Calculations on the Cu-Pd-Ni compound CuPdNi2 [P2/m] with LDA (VWN) (remark: doubtful: it includes the strain energy of another functional's geometry) yield a formation energy referenced to the R-3m phases of PdNi and CuNi of 2.490 meV/atom.